First-principles data

formula; space group; theory; result
Fe-Al compound Fe2Al; No. 62; r2SCAN; "Fe 3d partial density of states at the Fermi level per eV per Fe atom 0.55; Al 3p partial density of states at the Fermi level per eV per Al atom 0.23"
CuSbF7; No. 74; r2SCAN+U; "first-neighbor distance r(Cu–F) 1.85 Å; first-neighbor distance r(Sb–F) 1.86 Å"
U-Au-Sn compound UAuSn; No. 194; r2SCAN; "principal component of the electric field gradient at the tin site -3.51 ×10²¹ V/m²; η_Q(Sn) 0.36"
quadruple perovskite LaCu3Fe4O12; -; r2SCAN+U; "principal component of the electric field gradient at the lanthanum site 0.00 ×10²¹ V/m²; principal component of the electric field gradient at the copper site -14.5 ×10²¹ V/m²; η_Q(Cu) 0.18; size of the Cu NMR quadrupolar coupling C_Q 77.0 MHz; highest ν_NQR(Cu) 38.7 MHz; principal component of the electric field gradient at the iron site -0.134 ×10²¹ V/m²"